DFT results

At the r²SCAN+rVV10 with HSE06 band edges level, orthorhombic PdS2(001) covered by tetragonal LaCuOSe(102) shows a valence offset (film less substrate) of 0.08 eV and a conduction offset (film less substrate) of 1.80 eV. According to r²SCAN+rVV10 with HSE06 band edges, cubic BN(110) covered by orthorhombic HfGeTe4(010) has a valence offset (film less substrate) of 3.08 eV and a conduction offset (film less substrate) of -2.06 eV.